DFT results

monoclinic WMo$_{3}$Se$_{4}$Te$_{4}$ in Cm, 2D form, 1-layer slab
functional: DFT (LDA)
remark: doubtful
E$_{vac}$ − E$_{VBM}$: 5.71 eV

hexagonal SrHOCl(11-20) in P6$_{3}$mc, 8.2 Å thin film
functional: DFT-r2SCAN
E$_{vac}$ − E$_{VBM}$: 6.13 eV

tetragonal Cs$_{2}$TeCl$_{4}$I$_{2}$(101) in I4/mmm, 12.5 Å thin film
functional: DFT-HSE06
E$_{vac}$ − E$_{VBM}$: 6.23 eV

trigonal ZrP$_{2}$O$_{6}$F$_{2}$ in P-3m1, 2D form, 1-layer slab
functional: OFR2
E$_{vac}$ − E$_{VBM}$: 7.76 eV

orthorhombic GeO$_{2}$ (germanium oxide) in Pna2$_{1}$, (010) slab, 14.3 Å thin film
functional: r2SCAN+rVV10
E$_{vac}$ − E$_{VBM}$: 8.14 eV

monoclinic Cs$_{3}$IrF$_{6}$(010) in C2/m, 6.4 Å thin film
functional: HSEsol+SOC
E$_{vac}$ − E$_{VBM}$: 3.89 eV

monoclinic BaWO$_{4}$ (barium tungstate) in P2$_{1}$/m, (001) slab, 7.3 Å thin film
functional: DFT-HSE06
E$_{vac}$ − E$_{VBM}$: 6.99 eV

rhombohedral YAgSSe(0001) in R-3m, 10.9 Å thin film
functional: DFT-r2SCAN
E$_{vac}$ − E$_{VBM}$: 6.41 eV

SrAg2Te2 in C2/c, (001) surface, 13.5 Å film
functional: DFT-PBEsol
E$_{vac}$ − E$_{VBM}$: 4.60 eV

spinel manganese dioxide(001), 8.0 Å thin film
functional: r2SCAN+rVV10
remark: not the ground state
E$_{vac}$ − E$_{VBM}$: 6.33 eV

orthorhombic Ag$_{2}$SiS$_{3}$(100) in Cmc2$_{1}$, 11.4 Å thin film
functional: HSE12s
E$_{vac}$ − E$_{VBM}$: 6.51 eV

tetragonal In$_{2}$GaAlTe$_{4}$(100) in I-42m, 8.3 Å thin film
functional: N12
E$_{vac}$ − E$_{VBM}$: 4.92 eV

tetragonal Cs$_{2}$CuAuI$_{6}$(100) in I4/mmm, 16.1 Å thin film
functional: vdW-DF2
E$_{vac}$ − E$_{VBM}$: 6.06 eV

monoclinic MgPbS$_{2}$(100) in C2/m, 22.5 Å thin film
functional: DFT-PBEsol
E$_{vac}$ − E$_{VBM}$: 4.39 eV

tetragonal MgCdS$_{2}$(100) in P-4m2, 6.1 Å thin film
functional: DFT-r2SCAN
E$_{vac}$ − E$_{VBM}$: 6.15 eV

tetragonal rutile stannic oxide(101), 8.0 Å thin film
functional: DFT-PBEsol
E$_{vac}$ − E$_{VBM}$: 7.27 eV
experimental value: SnO2 (P42/mnm): ionisation energy 8.6 eV

hexagonal SrO (strontia) in P6$_{3}$/mmc, (10-11) slab, 14.9 Å thin film
functional: DFT-r2SCAN
E$_{vac}$ − E$_{VBM}$: 4.59 eV

tetragonal Ga$_{2}$SiS(110) in I-42d, 11.7 Å thin film
functional: BEEF-vdW
E$_{vac}$ − E$_{VBM}$: 5.39 eV

trigonal Ca$_{2}$SF$_{2}$(11-20) in P-3m1, 9.7 Å thin film
functional: SG4
E$_{vac}$ − E$_{VBM}$: 4.45 eV

tetragonal TlCdF$_{2}$Br in P4mm, 2D form, 1-layer slab
functional: EV93
remark: doubtful
E$_{vac}$ − E$_{VBM}$: 2.28 eV

MgLa$_{2}$IrO$_{6}$, thin film exposing the (010) face, roughly 8 angstroms thick
functional: DFT-HSE06
E$_{vac}$ − E$_{VBM}$: 5.50 eV

RaO (radium oxide), thin film exposing the (11-20) face, roughly 12 angstroms thick
functional: DFT-PBEsol
E$_{vac}$ − E$_{VBM}$: 2.13 eV

delafossite copper(I) aluminate(11-20) in R-3m, 10.0 Å thin film
functional: DFT-r2SCAN
E$_{vac}$ − E$_{VBM}$: 4.64 eV

monoclinic La$_{2}$YScO$_{6}$(010) in P2$_{1}$/c, 11.8 Å thin film
functional: TASK
E$_{vac}$ − E$_{VBM}$: 5.28 eV

AlIn2Se3 in P1, sheet, 2 layers
functional: r2SCAN+D3(BJ)
E$_{vac}$ − E$_{VBM}$: 5.92 eV

SnSiO4 in Cmmm, (010) surface, 9.7 Å film
functional: DFT-PBEsol
E$_{vac}$ − E$_{VBM}$: 7.04 eV

monoclinic W$_{3}$MoS$_{4}$Te$_{4}$ in Cm, 2D form, 1-layer slab
functional: optB88-vdW
E$_{vac}$ − E$_{VBM}$: 5.14 eV

monoclinic GaAl$_{4}$As$_{2}$Sb$_{3}$(010) in Cm, 6.3 Å thin film
functional: DFT-HSE06
E$_{vac}$ − E$_{VBM}$: 5.43 eV

monoclinic V$_{2}$MnBr$_{6}$ in C2/m, 2D form, 1-layer slab
functional: DFT-r2SCAN
remark: not the ground state
E$_{vac}$ − E$_{VBM}$: 5.28 eV

monoclinic CaAuBiSe$_{3}$(100) in P2$_{1}$/m, 15.1 Å thin film
functional: HSEsol
E$_{vac}$ − E$_{VBM}$: 5.32 eV

FrLuSe2, (11-20) film, about 8 Å thick (on the ordered crystal's own axes), with Cs for the outermost Fr
functional: HSEsol
E$_{vac}$ − E$_{VBM}$: 4.77 eV

Cu2HfS3 in P21/m, (010) surface, 3.6 Å film
functional: DFT-r2SCAN
E$_{vac}$ − E$_{VBM}$: 5.47 eV